With r2SCAN, we obtain for monoclinic Na$_3$LiAl$_4$O$_8$ (C2) (on the lattice of LiCu3Al4O8) an electron effective mass of 0.46 electron masses.

With r2SCAN, we obtain for monoclinic GaAl$_6$PAs$_6$ (Cm) (remark: doubtful) an electron effective mass of 0.33 electron masses.

With r²SCAN+rVV10, we obtain for orthorhombic AlB$_3$N$_4$ (Amm2) (at 2 GPa) an electron effective mass of 0.80 electron masses.

Calculations on monoclinic Y$_2$ScGaN$_4$ (Cm) (on the lattice of Y2ScInN4) with r2SCAN (remark: doubtful: a control may not isolate what it is meant to, or may not be quite as described) yield an electron effective mass of 0.40 electron masses.

With vdW-DF-cx, we obtain for orthorhombic Ca$_3$AsSb (Pmm2) (remark: doubtful) an electron effective mass of 0.88 electron masses.

Calculations on tetragonal ordered GeS$_{0.25}$Se$_{0.75}$ (P4/mmm) with vdW-DF yield an electron effective mass of 0.16 electron masses.

With r²SCAN+rVV10, we obtain for orthorhombic ordered PbS$_{0.25}$Se$_{0.75}$ (Pmm2) (remark: doubtful) an electron effective mass of 0.15 electron masses.

Calculations on cubic TiSiO$_4$ (F$\bar{4}$3m) with PW91 yield an electron effective mass of 3.57 electron masses.

With PBE, we obtain for Lu2Si2O7 (C2/m) (+2% biaxial strain in the (001) plane) an electron effective mass of 0.47 electron masses.

Calculations on hexagonal Y2O2S (P-3m1) (+2% biaxial strain in the (11-20) plane) with LDA yield an electron effective mass of 0.67 electron masses.

With LDA, we obtain for MnCl2 (C2/m) (remark: doubtful) an electron effective mass of 1.84 electron masses.

With r²SCAN+rVV10, we obtain for orthorhombic LaScAl$_2$O$_6$ (Imm2) an electron effective mass of 1.63 electron masses.

Calculations on rhombohedral Al$_3$Ga$_4$As$_7$ (R3m) with LDA yield an electron effective mass of 0.06 electron masses.

Calculations on trigonal Mg$_3$Cd$_3$SeTe$_5$ (P3m1) (+2.4% biaxial strain in the (10-10) plane) with PBEsol yield an electron effective mass of 0.11 electron masses.

Calculations on monoclinic MgZnSn$_2$O$_6$ (Cm) with PBE yield an electron effective mass of 0.23 electron masses.

Calculations on Li3PS4 (I-42m) (-2% uniaxial strain along [110]) with PBEsol (remark: doubtful) yield an electron effective mass of 1.03 electron masses.

With PBE, we obtain for monoclinic YGaSc$_2$Al$_2$N$_6$ (C2) an electron effective mass of 0.42 electron masses.

With optB86b-vdW, we obtain for La2ScAlO6 (P4/mmm) (at 1.5 GPa) an electron effective mass of 0.63 electron masses.

Calculations on rhombohedral YIn$_2$AlO$_6$ (R3) (+0.8% uniaxial strain along [0001]) with PBEsol yield an electron effective mass of 0.30 electron masses.

With PBE, we obtain for orthorhombic CdZnSnO$_4$ (Pmma) (-1.6% biaxial strain in the (001) plane) an electron effective mass of 0.15 electron masses.

Calculations on monoclinic ordered Si$_{0.5}$Ge$_{0.5}$ (P2$_1$/m) (+2% biaxial strain in the (001) plane, other dimensions held) with GFN1-xTB (tight binding) (remark: doubtful: the gap is so narrow that the bands may be inverted) yield an electron effective mass of 0.20 electron masses.

Calculations on monoclinic WTeMo$_2$O$_{12}$ (Cm) (-0.5% biaxial strain in the (001) plane) with PBEsol yield an electron effective mass of 0.64 electron masses.

Calculations on orthorhombic NaLaHf$_2$O$_6$ (Pmm2) with PBE (remark: doubtful) yield an electron effective mass of 0.59 electron masses.

Calculations on ReO3-type AlF$_3$ with r²SCAN+D3(BJ) yield an electron effective mass of 0.57 electron masses.